DFT results

At the r2SCAN+rVV10 level, Pt substituting for Mg in MgAl2O4 spinel (space group Fd-3m) (1 in 8) (remark: doubtful: it includes the strain energy of another functional's geometry) shows a substitution energy of 9.2 eV. According to HSE06+D3(BJ), Cr substituting for Sb (site 3 of 3) in SbTe (space group P-3m1) (1 in 18) (remark: doubtful: it includes the strain energy of another functional's geometry) has a substitution energy of 0.4 eV. According to PET-OMat-S (machine-learned potential), Al substituting for Co in Ta<sub>4</sub>RhCo (space group #124) (1 in 4) has a substitution energy of 0.8 eV. At the MACE-MPA-0 (machine-learned potential) level, Al substituting for Fe in CaMnFeSi<sub>2</sub> (space group #119) (1 in 5) shows a substitution energy of 0.1 eV.